Simulation summary

CuBiCl4, sheet / HSE06 hybrid DFT / electron affinity χ 3.88 eV
TaNbO5 [#10], +1.2% biaxial strain in the (001) plane / r2SCAN meta-GGA (remark: doubtful) / me* 1.48 m_e
LaYTaNbO8 [#3], +1.5% biaxial strain in the (001) plane / GGA-PBEsol / average volume per atom 13.0 Å³ per atom
ZrTaNb2N4 [#156] / SevenNet-l3i5 (machine-learned potential) / polycrystalline shear modulus in the Voigt-Reuss-Hill approximation 146.7 GPa / Hill-averaged Young's modulus 380.9 GPa / stiffness matrix element C11 516.1 GPa / stiffness matrix element C12 223.0 GPa / stiffness matrix element C13 214.4 GPa / stiffness matrix element C33 499.4 GPa
NiAs-type ScTe [#194], started as NiAs type / PET-OMAD-S (machine-learned potential) / average volume per atom 24.5 Å³ per atom
Ga4Sb3P [#215] / GGA-PBEsol / average volume per atom 26.3 Å³ per atom
Na2LiBiO4 [P-6m2] / SevenNet-l3i5 (machine-learned potential) / formation energy from the elements -1.11 eV/atom
VS2, sheet, +3% uniaxial strain in its plane, at right angles to a shortest lattice vector / DFT-LDA / mean nearest-neighbour (NN) spacing 2.311 angstrom / distance between the outermost atomic planes 2.902 angstrom / shortest S–X distance (X in the first shell) 2.311 angstrom / largest S–ligand distance in the first coordination shell 2.331 angstrom / transverse in-plane strain ε_trans -0.362 %
Ba4PbSn5O15 [P4/mmm] / LAK / computed band-gap energy 2.02 eV
BaSr2Nb3O9 [#123] / SevenNet-0 (machine-learned potential) / lowest ω_opt(Γ) (< 0 if imaginary) 56.86 cm^-1
Sr8Sb4OH2 [#139] / MACE-MPA-0 (machine-learned potential) (remark: without LO-TO splitting) / top zone-centre optical mode 927 cm^-1
ZnGaAlO4 [#74], +0.5% biaxial strain in the (001) plane / GGA-PBEsol / average volume per atom 10.0 Å³ per atom
KLaHf2O6 [#38] / GGA-PBEsol / computed smallest direct gap 3.706 eV
GaIn3O6 [#8], +1.6% biaxial strain in the (001) plane / GGA-PBE / largest In–ligand distance in the first coordination shell 2.524 angstrom / out-of-plane strain ε⊥ for the (001) orientation -0.719 %
NbSi4C5 [#119], +0.5% uniaxial strain along [001] / GFN1-xTB (tight binding) / density of states N(E) averaged over approximately EF ± 0.2 eV 0.449 states/eV per atom / E_strain 0.126 meV/atom / axial stress under uniaxial loading (tensile positive) 0.988 GPa
Nb4CN3 [#44], +2.4% uniaxial strain along [010] / MACE-MPA-0 (machine-learned potential) / E_strain 11.06 meV/atom / axial stress under uniaxial loading (tensile positive) 13.31 GPa
YInGa2O6 [#164] / GGA-PBEsol / lattice constant a 3.415 angstrom / c 11.81 angstrom / ρ_calc 6.112 g cm⁻³ / mean nearest-neighbour (NN) spacing 1.992 angstrom / shortest Ga–X distance (X in the first shell) 1.915 angstrom / largest Ga–ligand distance in the first coordination shell 1.972 angstrom
Ni4SiGe3 [#6], +2% uniaxial strain along [001] / PET-OMat-S (machine-learned potential) / average volume per atom 13.3 Å³ per atom
TiNb3O8 [Immm], at 4 GPa / r2SCAN meta-GGA / largest Nb–ligand distance in the first coordination shell 2.160 angstrom / dilatation ΔV/V -1.533 %
AgAl [Pm], +3% biaxial strain in the (001) plane / EAM (force field) / E_strain 7.376 meV/atom / average in-plane stress (tensile positive) 2.055 GPa
PbCl2 [#225], +3% uniaxial strain along [110] / GGA-PBE / E_strain 1.770 meV/atom / axial stress under uniaxial loading (tensile positive) 0.693 GPa
Sr2TiRuO6 [#123] / GGA-PBE / lattice constant a 5.613 angstrom / c 3.889 angstrom / ρ_calc 5.693 g cm⁻³ / mean nearest-neighbour (NN) spacing 2.120 angstrom / shortest O–X distance (X in the first shell) 1.945 angstrom / largest O–ligand distance in the first coordination shell 2.004 angstrom
InH2F [#123], -1.5% uniaxial strain along [001] / r2SCAN meta-GGA / average volume per atom 14.9 Å³ per atom
YGaAlN3 [#8], -1.5% uniaxial strain along [100] / MACE-MPA-0 (machine-learned potential) / average volume per atom 13.0 Å³ per atom